At the r²SCAN+rVV10 level, a t-ZrO<sub>2</sub> (110) slab in vacuum (P42/nmc, 2 cation layers) (indexed on a 3.6 × 3.6 × 5.2 Å cell, in-plane lattice relaxed, with areas as cut, bare, held to its symmetry) (remark: this method missed its lab check; the film left that phase as it relaxed, and what it became depends on the search) shows a percent change in the distance between cation planes 1 and 2 with respect to the bulk (counting inward from each surface and averaging the two) of 7.0 %.